{"compound": "wurtzite-structure Al0.67Sc0.33N with 16.7% of its cation sites occupied by Y", "system": "(0001) epitaxial film, -1% biaxial strain, alloy modeled by one Al24Sc16Y8N48 SQS", "method": "DFT-r2SCAN", "remark": "the same calculation in r2SCAN+rVV10 missed its lab check", "electromechanical coupling kt² [%]": 20.8}
{"compound": "ZnO (wurtzite), Li content 4.17% and Ga content 4.17% of cation sites", "system": "zero pressure, one Zn44Li2Ga2O48 SQS", "method": "DFT-PBEsol", "remark": "not checked against measurements", "electromechanical coupling kt² [%]": 7.2}
{"compound": "wurtzite GaN with Sc on 16.7% of the cation sites", "system": "(0001) film at -3% biaxial strain, one quasi-random Ga40Sc8N48 cell", "method": "DFT-PBEsol", "remark": "not checked against measurements", "electromechanical coupling kt² [%]": 0.7}
{"compound": "AlN (wurtzite), Ca content 16.7% and Si content 16.7% of cation sites", "system": "zero pressure, one Al32Ca8Si8N48 SQS", "method": "DFT-r2SCAN", "remark": "the same calculation in r2SCAN+rVV10 missed its lab check; functionals disagree widely", "electromechanical coupling kt² [%]": 2.4}
{"compound": "wurtzite-structure AlN with 33.3% of its cation sites occupied by Sc", "system": "(0001) epitaxial film, 0% biaxial strain, alloy modeled by one Al32Sc16N48 SQS", "method": "DFT-r2SCAN", "remark": "the same calculation in r2SCAN+rVV10 missed its lab check", "electromechanical coupling kt² [%]": 19.4}
{"compound": "wurtzite AlN with Ca on 16.7% of the cation sites and Zr on 16.7% of the cation sites", "system": "(0001) film at +3% biaxial strain, one quasi-random Al32Ca8Zr8N48 cell", "method": "DFT-r2SCAN", "remark": "the same calculation in r2SCAN+rVV10 missed its lab check", "electromechanical coupling kt² [%]": 21.0}
{"compound": "wurtzite-structure Al0.67Sc0.33N with 16.7% of its cation sites occupied by La", "system": "(0001) epitaxial film, 0% biaxial strain, alloy modeled by one Al24Sc16La8N48 SQS", "method": "r²SCAN+rVV10", "remark": "this method missed its lab check", "electromechanical coupling kt² [%]": 13.0}
{"compound": "AlN (wurtzite), Mg content 8.33% and Hf content 8.33% of cation sites", "system": "(0001) epitaxial film, 0% biaxial strain, alloy modeled by one Al40Mg4Hf4N48 SQS", "method": "r²SCAN+rVV10", "remark": "this method missed its lab check", "electromechanical coupling kt² [%]": 11.1}
{"compound": "wurtzite AlN with Ti on 2.08% of the cation sites and C on 2.08% of the anion sites", "system": "stress-free, one quasi-random Al47TiCN47 cell", "method": "r²SCAN+rVV10", "remark": "this method missed its lab check", "electromechanical coupling kt² [%]": 6.9}
{"compound": "wz-AlN with Si and compensating vacancies on 12.5% and 4.17% of the cation lattice sites, respectively", "system": "zero pressure, one Al40Si6N48 SQS", "method": "DFT-r2SCAN", "remark": "the same calculation in r2SCAN+rVV10 missed its lab check", "electromechanical coupling kt² [%]": 6.4}
{"compound": "wurtzite Al0.75Sc0.25N with Hf on 6.25% of the cation sites and compensating vacancies on 2.08% of the cation sites", "system": "(0001) film at +1% biaxial strain, one quasi-random Al32Sc12Hf3N48 cell", "method": "DFT (LDA)", "remark": "the same calculation in r2SCAN+rVV10 missed its lab check", "electromechanical coupling kt² [%]": 31.4}
{"compound": "wurtzite-structure BeO with 41.7% of its cation sites occupied by Zn", "system": "zero pressure, one Be28Zn20O48 SQS", "method": "r²SCAN+rVV10", "remark": "not checked against measurements", "electromechanical coupling kt² [%]": 2.7}
{"compound": "wurtzite-structure Al0.75Sc0.25N with 8.33% of its cation sites occupied by Ga", "system": "zero pressure, one Al32Sc12Ga4N48 SQS", "method": "r²SCAN+rVV10", "remark": "this method missed its lab check", "electromechanical coupling kt² [%]": 14.3}
{"compound": "wurtzite-structure Al0.67Sc0.33N with 8.33% of its cation sites occupied by B", "system": "(0001) epitaxial film, 0% biaxial strain, alloy modeled by one Al28Sc16B4N48 SQS", "method": "DFT (LDA)", "remark": "the same calculation in r2SCAN+rVV10 missed its lab check", "electromechanical coupling kt² [%]": 18.8}
{"compound": "wurtzite-type Al0.67Sc0.33N substituted with zinc on 18.8% of the cation sites and compensating nitrogen vacancies on 6.25% of the nitrogen sites", "system": "zero pressure, one Al23Sc16Zn9N45 SQS", "method": "DFT-HSE06", "remark": "the same calculation in r2SCAN+rVV10 missed its lab check", "electromechanical coupling kt² [%]": 21.4}
{"compound": "wz-AlN with Si and compensating vacancies on 6.25% and 2.08% of the cation lattice sites, respectively", "system": "(0001) epitaxial film, +1% biaxial strain, alloy modeled by one Al44Si3N48 SQS", "method": "DFT-PBEsol", "remark": "the same calculation in r2SCAN+rVV10 missed its lab check", "electromechanical coupling kt² [%]": 10.2}
{"compound": "wurtzite Zn0.67Mg0.33O with S on 4.17% of the anion sites", "system": "stress-free, one quasi-random Zn32Mg16O46S2 cell", "method": "DFT-r2SCAN", "remark": "not checked against measurements", "electromechanical coupling kt² [%]": 11.7}
{"compound": "wurtzite GaN with In on 33.3% of the cation sites", "system": "(0001) film at +1% biaxial strain, one quasi-random Ga32In16N48 cell", "method": "DFT (LDA)", "remark": "not checked against measurements", "electromechanical coupling kt² [%]": 3.5}
{"compound": "AlN (wurtzite), Mg content 8.33% and Ti content 8.33% of cation sites", "system": "zero pressure, one Al40Mg4Ti4N48 SQS", "method": "DFT-r2SCAN", "remark": "the same calculation in r2SCAN+rVV10 missed its lab check", "electromechanical coupling kt² [%]": 9.4}
{"compound": "wurtzite Al0.75Sc0.25N with Si on 6.25% of the cation sites and compensating vacancies on 2.08% of the cation sites", "system": "stress-free, one quasi-random Al32Sc12Si3N48 cell", "method": "r²SCAN+rVV10", "remark": "this method missed its lab check", "electromechanical coupling kt² [%]": 16.0}
{"compound": "wurtzite Al0.67Sc0.33N with Zn on 2.08% of the cation sites and Si on 2.08% of the cation sites", "system": "stress-free, one quasi-random Al30Sc16SiZnN48 cell", "method": "DFT (LDA)", "remark": "the same calculation in r2SCAN+rVV10 missed its lab check", "electromechanical coupling kt² [%]": 25.9}
{"compound": "wurtzite ZnO with Mg on 33.3% of the cation sites", "system": "(0001) film at +2% biaxial strain, one quasi-random Zn32Mg16O48 cell", "method": "DFT (LDA)", "remark": "not checked against measurements", "electromechanical coupling kt² [%]": 21.7}
{"compound": "GaN (wurtzite), Zn content 25% and Si content 25% of cation sites", "system": "zero pressure, one Ga24Zn12Si12N48 SQS", "method": "DFT (LDA)", "remark": "not checked against measurements", "electromechanical coupling kt² [%]": 1.7}
{"compound": "wurtzite-structure GaN with 16.7% of its cation sites occupied by B", "system": "(0001) epitaxial film, +1% biaxial strain, alloy modeled by one Ga40B8N48 SQS", "method": "DFT-r2SCAN", "remark": "not checked against measurements; linear only in small fields; linear only in small strains; functionals disagree widely", "electromechanical coupling kt² [%]": 0.0}
{"compound": "AlN (wurtzite), B content 8.33% and Lu content 8.33% of cation sites", "system": "zero pressure, one Al40B4Lu4N48 SQS", "method": "DFT-HSE06", "remark": "the same calculation in r2SCAN+rVV10 missed its lab check", "electromechanical coupling kt² [%]": 7.7}
{"compound": "AlN (wurtzite), Ga content 16.7% and Y content 16.7% of cation sites", "system": "zero pressure, one Al32Ga8Y8N48 SQS", "method": "DFT (LDA)", "remark": "the same calculation in r2SCAN+rVV10 missed its lab check", "electromechanical coupling kt² [%]": 9.9}
{"compound": "wurtzite ZnO with Be on 8.33% of the cation sites", "system": "(0001) film at +1% biaxial strain, one quasi-random Zn44Be4O48 cell", "method": "DFT-r2SCAN", "remark": "not checked against measurements", "electromechanical coupling kt² [%]": 9.1}
{"compound": "wz-Al0.75Sc0.25N with Si and compensating vacancies on 6.25% and 2.08% of the cation lattice sites, respectively", "system": "(0001) epitaxial film, +1% biaxial strain, alloy modeled by one Al32Sc12Si3N48 SQS", "method": "DFT (LDA)", "remark": "the same calculation in r2SCAN+rVV10 missed its lab check", "electromechanical coupling kt² [%]": 25.1}
{"compound": "GaN (wurtzite), Zn content 8.33% and Ti content 8.33% of cation sites", "system": "(0001) epitaxial film, +2% biaxial strain, alloy modeled by one Ga40Zn4Ti4N48 SQS", "method": "DFT (LDA)", "remark": "not checked against measurements", "electromechanical coupling kt² [%]": 4.3}
{"compound": "GaN (wurtzite), Mg content 4.17% and Zr content 4.17% of cation sites", "system": "zero pressure, one Ga44Mg2Zr2N48 SQS", "method": "DFT-HSE06", "remark": "not checked against measurements", "electromechanical coupling kt² [%]": 2.5}
{"compound": "GaN (wurtzite), Zn content 8.33% and Hf content 8.33% of cation sites", "system": "(0001) epitaxial film, 0% biaxial strain, alloy modeled by one Ga40Zn4Hf4N48 SQS", "method": "r²SCAN+rVV10", "remark": "not checked against measurements", "electromechanical coupling kt² [%]": 3.7}
{"compound": "wurtzite-structure Al0.83Sc0.17N with 2.08% of its cation sites occupied by La", "system": "zero pressure, one Al39Sc8LaN48 SQS", "method": "DFT-HSE06", "remark": "the same calculation in r2SCAN+rVV10 missed its lab check", "electromechanical coupling kt² [%]": 12.2}